DFT results

According to RPBE ΔSCF on r²SCAN+rVV10 geometries, a surface Mo atom (bonded to 10 Mo, and to Cl and Si of the adsorbate; 0.2 Å above the adsorbate-free surface's top heavy atom; one of 2 alike) beside reacted Si(nPr)Cl3 (split into C3H7Si (on Mo) and 3 × Cl (on Mo)) on bare Mo(110) (coverage 0.89 per nm²) (remark: its lab check passed, but had no case like this; other products may be lower) has an EB(Mo 3d5/2) (EF = 0, calibrated to one experimental line) of 227.83 eV and a Mo 3d5/2 relative binding energy (substrate line set to zero) of -0.07 eV.